Simulation summary

formula, system, theory, d_min(N_ads-Ga_surf) [Å], largest Si-N bond length change upon adsorption [Å], largest C-N bond length change upon adsorption [Å], largest Si-C bond length change upon adsorption [Å]
DMATMS on bare GaP(110), molecularly adsorbed at 0.80 per nm², r²SCAN+rVV10, 2.16, 0.104, 0.038, -0.014